Crystal; Space group; System; Theory; Remark; Formation energy E_f [eV]
Nb2SSe3; P-6m2, hexagonal; neutral sulfur vacancy (V_{S}), 36-atom cell, chemical potentials of the pure elements; LDA; doubtful: it includes the strain energy of another functional's geometry; 2.44
V2Ru3; I4/mmm; neutral Ru vacancy (4-fold site), 25-atom cell, V-rich; MS0; doubtful: it includes the strain energy of another functional's geometry; 1.33
Y3Zn4Ga4; C2/m, monoclinic; neutral oxygen at an interstitial site (O_{i}), 33-atom cell, chemical potentials of the pure elements; PBEsol; -; -3.45
Sc4AuSeS2; P2/m; neutral Se vacancy, 32-atom cell, from the pure elements; AM05; doubtful: it includes the strain energy of another functional's geometry; 3.73
YNi4Sb2; P42/mnm; neutral Sb vacancy, 28-atom cell, from the pure elements; rev-vdW-DF2; doubtful: it includes the strain energy of another functional's geometry; 2.02
Ru2IrCuAl4; P4/mmm, tetragonal; neutral antisite copper on the ruthenium sublattice (Cu_{Ru}) (site 2 of 2), 32-atom cell, chemical potentials of the pure elements; PBEsol; -; 1.37
ScHCl; R-3m, rhombohedral; neutral chlorine interstitial (Cl_{i}), 24-atom cell, chemical potentials of the pure elements; r2SCAN+D3(BJ); -; 1.34
Mg3CdZn2Te6; Cm, monoclinic; neutral antisite cadmium on the magnesium sublattice (Cd_{Mg}) (site 3 of 3), 36-atom cell, chemical potentials of the pure elements; HSE06; doubtful: it includes the strain energy of another functional's geometry; 0.89